First-principles data

LAK on r²SCAN geometries predicts that an In atom (bonded to 6 O at 2.05 to 2.34 Å) in amorphous-phase InGaZnO4 (pristine structure from quench run 5) (remark: such values missed their lab check, which had only other elements; a learned potential made the glass; the sign means little, as η is near 1) has a ¹¹⁵In quadrupolar coupling constant C_Q of -266 MHz.